DFT results

Formula	Space group	System	Functional	H − H(P6222) [meV per atom]
α-cristobalite-type CO$_2$	-	at 9 GPa	DFT (PBEsol)	-269.4
SiO$_2$	P4$_1$2$_1$2, No. 92	at 5 GPa	non-SCC DFTB (tight binding)	-34.69